Computed values

Crystal	Symmetry	System	Functional	Remark	Defect formation energy [eV]
titanium niobium molybdenum carbide (Ti6NbMoC4)	R3m, No. 160	neutral interstitial H, 24-atom cell, μi = μi(pure element)	HSE06	doubtful: it includes the strain energy of another functional's geometry	-0.78
NpOSe	P4/nmm, No. 129	neutral vacancy on the Se sublattice, 24-atom cell, μi = μi(pure element)	r2SCAN	doubtful: it includes the strain energy of another functional's geometry	0.62
tantalum molybdenum sulfide (TaMoS4)	P1, No. 1	neutral vacancy on the Ta sublattice, 36-atom cell, μi = μi(pure element)	rVV10	-	6.33
IrPTe	P213	neutral P-on-Ir antisite, 24-atom cell, from the pure elements	OFR2	-	3.27